compound & symmetry & theory & computed electronic band gap [eV] \\
\hline
KInHfTeSe$_{6}$ & P312 & r²SCAN+rVV10 & 1.04 \\